First-principles data

Task: estimate the r2SCAN result for a (100)-oriented Nb₄CrN₅ surface in I4/m, tetragonal (10.3 Å film) (remark: doubtful: the result may have an error that comes from the set-up or the analysis).
Answer: highest spin magnetic moment among all atomic sites 2.982 Bohr magnetons

Q: What does r2SCAN+rVV10 give for Cs₂Cu₃HfF₁₂ in R3̄m, rhombohedral (remark: not the ground state)?
A: The highest spin magnetic moment among all atomic sites is 0.797 Bohr magnetons.

Q: What does r2SCAN give for N substituting for O in MoOCl3 in C2 (1 in 6) (remark: doubtful: the result may have an error that comes from the set-up or the analysis)?
A: The highest spin magnetic moment among all atomic sites is 0.473 Bohr magnetons.

Q: What does SOGGA give for a neutral O interstitial in Sr4TiCoO8 in Cmmm (28-atom cell)?
A: The highest spin magnetic moment among all atomic sites is 0.685 Bohr magnetons.

Q: What does r2SCAN+D3(BJ) give for the Cl(O) defect in K₃WO₃F₃ in R3, rhombohedral (1 in 9) (remark: doubtful: the result may have an error that comes from the set-up or the analysis)?
A: The highest spin magnetic moment among all atomic sites is 0.424 Bohr magnetons.

Q: What does mTASK give for Mg₃MnN₃ in P3̄, trigonal?
A: The highest spin magnetic moment among all atomic sites is 2.210 Bohr magnetons.

Task: estimate the r2SCAN result for the (100) surface of TiMnO4 in I-4m2 (5.6 Å film).
Answer: highest spin magnetic moment among all atomic sites 2.825 Bohr magnetons

Q: What does HSE12s give for a (100)-oriented Cs₂OsCl₅Br surface in I4mm, tetragonal (7.3 Å film)?
A: The highest spin magnetic moment among all atomic sites is 1.464 Bohr magnetons.

Task: estimate the TASK result for the (110) surface of TiMnPtAl in F-43m (8.5 Å film) (remark: doubtful).
Answer: highest spin magnetic moment among all atomic sites 4.391 Bohr magnetons

Q: What does TASK give for the neutral V(As) defect (site 1 of 3) in Al₆PAs₅ in P4̄m2, tetragonal (48-atom cell)?
A: The highest spin magnetic moment among all atomic sites is 0.075 Bohr magnetons.

Q: What does rVV10 give for a two-dimensional crystal of VSnSSe₃ in Pm, monoclinic (2 layers) (remark: doubtful: the cells may differ in a second way, such as a distortion that only some of them made, so their differences needn't come from the stated change)?
A: The highest spin magnetic moment among all atomic sites is 0.911 Bohr magnetons.

Q: What does optB88-vdW give for Mo4GaS8 in F-43m (remark: doubtful: the smearing may have much effect on the result)?
A: The highest spin magnetic moment among all atomic sites is 0.002 Bohr magnetons.

Task: estimate the rVV10 result for Tl₂ReBr₆ in C2/m, monoclinic (remark: not the ground state).
Answer: highest spin magnetic moment among all atomic sites 2.049 Bohr magnetons

Q: What does r2SCAN give for SrNi₂V₂O₈ in R3̄, rhombohedral?
A: The highest spin magnetic moment among all atomic sites is 1.622 Bohr magnetons.

Q: What does BEEF-vdW give for MgSc₂MoO₆ in R3, rhombohedral?
A: The highest spin magnetic moment among all atomic sites is 1.577 Bohr magnetons.

Task: estimate the r2SCAN result for the neutral Crᵢ defect in FrCrN₂ in Fd3̄m, cubic (32-atom cell) (remark: doubtful).
Answer: highest spin magnetic moment among all atomic sites 2.826 Bohr magnetons